Formula; Symmetry; Theory; Interband ε2 (0.5 eV); Interband ε2 (0.75 eV); Interband ε2 (1 eV); Interband ε2 (1.25 eV); Interband ε2 (1.5 eV); Interband ε2 (2 eV)
Ag2Au8Al; C2/m; r2SCAN meta-GGA; 100; 57; 27; 13; 7.5; 3.9